First-principles data

We ran PBEsol on a film, in (100) orientation, of AlNaSi (~8 Å thick) and found that its ionization potential is 3.32 eV. When Sn substituting for In in tetragonal TlInSe2 [I4/mcm] (1 in 8) is calculated with r2SCAN, the substitution energy E_sub is 1.41 eV. We ran PBE+D3 on a S atom occupying a F lattice site in fluorite CaF₂ (1 out of 32) and found that its net spin magnetic moment per cell is 1 Bohr magnetons and its maximum atom-resolved spin moment is 0.855 Bohr magnetons. When the (11-20) surface plane of hexagonal MoHfN₂ [P-6m2] (slab thickness = 4.5 Å) is calculated with PBE, the density of electronic states g(E) within roughly 0.2 eV on either side of the Fermi level is 0.558 states/eV per atom. When a neutral vacancy on the Sc sublattice (site 2 of 2) in monoclinic AlSc₂YN₄ [P2/m] (32-atom supercell, elemental reference states) is calculated with SevenNet-l3i5+D3(BJ) (machine-learned potential) (remark: doubtful: the cell's symmetry or starting geometry may have kept it from a lower structure), the ΔEf is 6.47 eV. We ran r2SCAN on a (111) film of MnPt3 (about 9 Å thick) and found that its total magnetic moment per atom is 1.18 μB/atom. We ran r2SCAN on monoclinic Cd₄MgSTe₄ [Cm] and found that its shortest interatomic contact is 2.560 Å. We ran r2SCAN on a Cd atom occupying a Mn lattice site in rhombohedral MnS [R-3m] (1 out of 14) (remark: doubtful: it includes the strain energy of another functional's geometry) and found that its substitution energy E_sub is 0.99 eV. We ran PBEsol on rhombohedral Cd₂SiGeO₆ [R-3] and found that its E_form is -1.73 eV atom⁻¹. We ran PBEsol on an O atom occupying a F lattice site in rhombohedral PbF₂ [R-3m] (-3% biaxial strain in the (111) plane, 1/16 doping) and found that its unit-cell edge length a is 4.041 Å, its lattice constant c is 10.51 Å, its average distance from the dopant site to its 10 nearest neighbors is 2.733 Å and its atomic volume change ΔΩ/Ω0 is -0.709 %. When the (001) surface plane of rock-salt AgCl [Fm-3m] (slab thickness = 10.9 Å) is calculated with PBEsol, the CBM depth below vacuum is 4.50 eV. As measured, AgCl (Fm-3m) has an electron affinity of 3 eV. We ran WC on a film, in (110) orientation, of CdSe (thickness of about 9 Å, with substitution of the outermost Se by Te) and found that its ionization potential is 5.20 eV.